Computed values

## C6* chain cleavage to CCCCC* and C* on Ru(10-15), chain-C6: a chain of bare carbon atoms
optB88-vdW//rev-vdW-DF2 results
remark: not checked against measurements
ΔE of reaction with adsorbates at infinite separation: 0.03 eV

## the reaction CH2CHCCH* → CH2CHCC* + H* on Al/Ir-terminated IrAl(110)
optB88-vdW//rev-vdW-DF2 results
remark: not checked against measurements
ΔE of reaction with adsorbates at infinite separation: 0.59 eV

## MoO2(a) → MoO(a) + O(a) on the Mo(111) facet
RPBE//rev-vdW-DF2 results
remark: this method puts whole depositions too far uphill
ΔE of reaction with adsorbates at infinite separation: 0.42 eV

## the reaction CH3CO* → CH3C* + O* on Al/Rh-terminated RhAl(110)
rev-vdW-DF2 results
remark: not checked against measurements
ΔE of reaction with adsorbates at infinite separation: 0.08 eV

## (2×1)-reconstructed Si0.5Ge0.5(100) surface with each dimer atom terminated by one hydrogen atom, etch step (*Ge)2(*SiH)GeH + F(g) → (*Ge)2(*SiH)Ge• + HF(g) (F• taking H), 1.22 nm² cell
rev-vdW-DF2//r2SCAN+rVV10 results
remark: not checked against measurements; one random arrangement of the alloy
net energy change from isolated reactants to isolated products: -3.10 eV
adsorbed product complex energy with respect to the isolated reactants: -3.31 eV
desorption energy of the gas-phase product: 0.21 eV

## the reaction cyclo[CH2CH2CH2CH2CH2CH2CHCH]* → cyclo[CH2CH2CH2CHCH2CH2CHCH]* + H* on Si-terminated IrSi(011) (axes b < a < c)
rev-vdW-DF2 results
remark: not checked against measurements
ΔE of reaction with adsorbates at infinite separation: -0.25 eV

## Rh(CH2CHCH2)(CO)2* + O* → Rh(CH2CHCH)(CO)2* + OH* on Rh(111)
rev-vdW-DF2 results
remark: this method puts whole depositions too far uphill
ΔE of reaction with adsorbates at infinite separation: 0.11 eV

## a-Si3N4 with 4.3 NH2/nm² and 4.3 NH/nm², etch step (*N)2Si(OH)2 + H2O(g) → (*N)Si(OH)3 + *NH (H2O breaking the Si-N back bond; once the site has reacted with 1 H2O), at the Si that starts bonded to O at 1.63, O at 1.66, N at 1.75 and N at 1.79 Å, whose 1.75 Å bond breaks, 1.16 nm² cell
r2SCAN+rVV10 results
remark: not checked against measurements; its edge-sharing tetrahedra may be unusually reactive; one patch of a glass that a learned potential made; one site of one small amorphous model; the surface is metastable, as it has a lower form
E_rxn (product minus isolated reactants): 0.05 eV

## the reaction NbCl5* → NbCl4* + Cl* on Si-terminated NbSi2(10-12)
rev-vdW-DF2 results
remark: this method puts whole depositions too far uphill
ΔE of reaction with adsorbates at infinite separation: -0.66 eV

## amorphous MgAl2O4, reaction Al-O + H2O → Al-OH + H-O of one molecule with one Al-O bond, at one 1.91 Å bond picked as typical, with the attacked Al bonded to 6 O, and the leaving O to 3 Al and 1 Mg at angles of 91°, 95° and 166° to the bond
PBE0-D3(BJ) on r2SCAN+rVV10 geometries results
remark: the same calculation in r2SCAN+rVV10 missed its lab check on reaction energies; a learned potential made the glass; other bonds change too; the search is unsure in glasses with a metal
reaction energy relative to the gas-phase molecule and the pristine glass (negative = exothermic): -0.12 eV

## the reaction HCN* → CH* + N* on Al/Co-terminated CoAl(110)
r2SCAN+rVV10//rev-vdW-DF2 results
remark: not checked against measurements; the slab's lower magnetic state isn't used
ΔE of reaction with adsorbates at infinite separation: 0.00 eV

## W(110) (clean surface), reaction [C4H11O3Si]* + Mo(CO)6 → [C4H11O3Si]Mo(CO)5* + CO at a full inhibitor layer of butyltrihydroxysilane (bound by Si(nBu)(OH)3 → SiC4H11O3* + ½ H2; 5.4 per nm²), less one molecule per cell,, 1.48 nm² cell
optB88-vdW//r2SCAN+rVV10 results
remark: not checked against measurements; the reference layer relaxed to a lower form; the separated products may be too high
E(separated products) − E(separated reactants): 1.30 eV

## amorphous HfO2 with 6.7 OH per nm², reaction OH* + PhCOOH → C7H5O2* + H2O (PhCOOH = benzoic acid), 1.19 nm² cell
HSE06-D3(BJ)//r2SCAN+rVV10 results
remark: not checked against measurements; one patch of a glass that a learned potential made
final-state energy with products adsorbed, relative to reactants at infinite separation: -1.71 eV
energy of the separated products relative to the separated reactants, with surface annealing: -0.68 eV

## CH2C* → CH2* + C* on the Si-terminated C49-TiSi2(021) surface (a < c < b)
r2SCAN+rVV10//rev-vdW-DF2 results
remark: not checked against measurements
ΔE of reaction with adsorbates at infinite separation: -0.40 eV

## CHCHCCCH* → CHCHCCC* + H* on Ni/Si-terminated NiSi(111)
RPBE//rev-vdW-DF2 results
remark: not checked against measurements
ΔE of reaction with adsorbates at infinite separation: 0.59 eV

## amorphous SiO2 with 4.1×10¹⁴ OH/cm², reaction Ru(C6H6)(chd) → Ru(C6H6)* + chd (Ru(C6H6)(chd) = (benzene)(1,3-cyclohexadiene)ruthenium) at a full inhibitor layer of bis(dimethylamino)dimethylsilane (bound by SiMe2(NMe2)2 + H* → SiC4H12N* + C2H7N; 2.1 per nm²), less one molecule per cell,, 1.45 nm² cell
ωB97M-V//r2SCAN+rVV10 results
remark: not checked against measurements; one patch of a glass that a learned potential made; other bonds change too; the reference layer relaxed to a lower form; the slab has a lower form
E(separated products) − E(separated reactants): 1.28 eV